Compound & System & Method & Remark & Result \\
\hline
an interstitial O2 molecule in amorphous InGaZnO4 (cooled at 3 K/ps) & at a site beside a void where it rests at charge 0 as a triplet O2 molecule, with O bonded to Zn at 2.43 Å, and O bonded to no metal & DFT-r2SCAN & a learned potential made the glass; not checked against measurements, and a related check on crystals missed; one site in one model; includes a lasting rearrangement of the glass & effective electron correlation energy (U) 0.04 eV \\
Pca2_1 HfO$_{2}$ (011) slab in vacuum (6 cation layers) & polar axis along c, 3 H$_{2}$O adsorbed on each surface and 1 H⁺ transferred from the positive to the negative surface per 37 Å² cell & HSE06 on r2SCAN+rVV10 geometries & not checked against measurements; some molecules are loosely bound and turn easily; sensitive to the arrangement of H; the k-mesh can miss a band edge & ionization potential of the positively poled surface 7.27 eV; ionization energy of the negative polar surface 7.41 eV; electron affinity (EA) on the face with positive polarisation charge 1.01 eV; depth of the conduction band minimum below the vacuum level of the negative polar face 1.15 eV; calculated band gap (counting any surface states) 6.26 eV \\
OH-terminated α-cristobalite SiO$_{2}$(101), 4.9 single SiOH/nm² & reaction O-MoOCl3* + NH3 → O-MoOCl2(NH2)* + HCl (co-reactant's ligand exchange; following O-H* + MoOCl4 → O-MoOCl3* + HCl; the grafted Mo is bonded to one O of the surface), cell cross-section 1.63 nm² parallel to the surface & r2SCAN+rVV10 & - & d_Mo-N (new bond, final state) 1.96 Å \\
o-HfO$_{2}$:Zr (Pca2₁, 25% of cations) with the dopants filling successive neighbouring cation planes stacked along [010] & Hf$_{24}$Zr$_{8}$O$_{64}$ cell, zero applied stress, homogeneous P reversal with polar → spacer and spacer → polar layer transformation & DFT-PBEsol & not checked against measurements & total energy change on polarization reversal with the dopant configuration frozen 0.0 meV per formula unit; ferroelectric polarization P$_{s}$ along c, half of the total reversal 2P_s 54.5 μC/cm² \\
Si(100)-(2×1), with one H on each dimer atom & O atom (in C4H9O; bonded to C, and to Si of the surface) of reacted butanal (turned into C4H9O (with H from the slab, on Si)), coverage 0.85 per nm² & PBEsol ΔSCF on r2SCAN+rVV10 geometries & other products may be lower & O 1s core-electron binding energy (CEBE) from the adsorbate-free substrate's vacuum level on a scale anchored to one measured line 536.24 eV \\
Ta-site In in amorphous Ta$_{4}$N$_{5}$ & site average & DFT-r2SCAN & not checked against measurements; a learned potential made the glass; only 1 site gave a value; sites were chosen for an easy hop of the host's atom & vacancy-mediated migration barrier into an adjacent Ta vacancy 0.80 eV; difference in vacancy-mediated diffusion activation energy from Ta self-diffusion, taken as barrier difference less vacancy binding energy -0.22 eV \\
AlH$_{2}$Br* → AlHBr* + H* on Mo(110) & - & r2SCAN+rVV10//rev-vdW-DF2 & this method puts whole depositions too far uphill; a bond is so stretched that an adsorbate may be little more than its pieces & reaction energy with each species adsorbed separately -0.24 eV \\
BH$_{2}$N(C(CH$_{3}$)(NCH$_{3}$))(CH$_{3}$)* → Me-amd* + BH$_{2}$* on the Ru(0001) surface & Me-amd: N,N'-dimethylacetamidinate & harmonic transition-state theory on r2SCAN+rVV10//rev-vdW-DF2 & the same calculation in rev-vdW-DF2 missed its lab check on barriers & log₁₀ of the forward rate constant k$_{f}$ (s⁻¹) at 200 °C 4.3; log₁₀ of the forward rate constant k$_{f}$ (s⁻¹) at 300 °C 6.1; log₁₀ of the forward rate constant k$_{f}$ (s⁻¹) at 400 °C 7.3; log10 of the reverse rate coefficient in s⁻¹ per surface site at 300 °C, for unit coverages of the reacting species 8.8; log10 of the reaction probability per gas-surface collision at 300 °C 0.0 \\